crystal	functional	remark	result
amorphous Hf56Zr20La19Y5 oxide	r2SCAN with HSE06's shift	a learned potential made the glass	calculated Tauc bandgap E_g 5.177 eV; n at 633 nm 2.108
a-Al0.42B0.29Ca0.17Si0.12Ox	r2SCAN with HSE06's shift	a learned potential made the glass	calculated Tauc bandgap E_g 6.542 eV; n at 633 nm 1.606
a-Si0.52Sr0.38B0.1Ox	r2SCAN with HSE06's shift	a learned potential made the glass	calculated Tauc bandgap E_g 6.254 eV; n at 633 nm 1.607
amorphous Zr46Y22Hf21Si11 oxide	r2SCAN with HSE06's shift	a learned potential made the glass	calculated Tauc bandgap E_g 5.256 eV; n at 633 nm 2.062
amorphous As16Sn13Se71	r2SCAN with HSE06's shift	a learned potential made the glass; this method failed a lab check: Tauc gap, between like materials	calculated Tauc bandgap E_g 1.327 eV
amorphous Al68Mg32 oxynitride with 18% N	r2SCAN with HSE06's shift	a learned potential made the glass	calculated Tauc bandgap E_g 4.406 eV; n at 633 nm 1.748
amorphous As26In12Te62	r2SCAN with HSE06's shift	a learned potential made the glass; this method failed a lab check: Tauc gap, between like materials	calculated Tauc bandgap E_g 0.725 eV
a-SiGaOx (Si:Ga = 76:24)	r2SCAN with HSE06's shift	a learned potential made the glass	calculated Tauc bandgap E_g 5.316 eV; n at 633 nm 1.529
a-Si-Ca-O-N (cation ratio Si:Ca = 82:18, N/(N+O) = 0.73)	r2SCAN with HSE06's shift	a learned potential made the glass	calculated Tauc bandgap E_g 4.692 eV; n at 633 nm 1.919
a-Al-Si-O-N (cation ratio Al:Si = 70:30, N/(N+O) = 0.17)	r2SCAN with HSE06's shift	a learned potential made the glass	calculated Tauc bandgap E_g 5.375 eV; n at 633 nm 1.712
a-Al0.61Ti0.24Hf0.15Ox	r2SCAN with HSE06's shift	a learned potential made the glass	calculated Tauc bandgap E_g 4.418 eV; n at 633 nm 1.968
a-Ge–Sb–Te–S (24 at.% Ge, 36 at.% Sb, 26 at.% Te and 14 at.% S)	r2SCAN with HSE06's shift	a learned potential made the glass; this method failed a lab check: Tauc gap, between like materials	calculated Tauc bandgap E_g 0.469 eV
amorphous Si23Ge13Te35Se29	r2SCAN with HSE06's shift	a learned potential made the glass; this method failed a lab check: Tauc gap, between like materials	calculated Tauc bandgap E_g 1.204 eV
amorphous Hf51Al33Zr16 oxide	r2SCAN with HSE06's shift	a learned potential made the glass	calculated Tauc bandgap E_g 5.471 eV; n at 633 nm 2.016
a-TiTaOx (Ti:Ta = 91:9)	r2SCAN with HSE06's shift	a learned potential made the glass	calculated Tauc bandgap E_g 4.056 eV; n at 633 nm 2.427
a-Si0.56Ge0.24Na0.15B0.05Ox	r2SCAN with HSE06's shift	a learned potential made the glass	calculated Tauc bandgap E_g 5.525 eV; n at 633 nm 1.524